Computed values

According to r²SCAN+rVV10, a single Co atom on freestanding graphene with a double vacancy (where it lands) (remark: the spin state depends on the k-mesh) has a Hirshfeld moment on Co of 1.37 Bohr magnetons and a total magnetization of 1 Bohr magnetons.